{"compound": "Ru(dmbd) adsorbed on Ru(0001)", "system": "dmbd: 2,3-dimethylbutadiene", "method": "rev-vdW-DF2", "shortest adsorbate-surface Ru-Ru bond length [Å]": 2.35, "largest Ru-C bond length inside the adsorbate [Å]": 2.23, "largest C-C bond length inside the adsorbate [Å]": 1.51}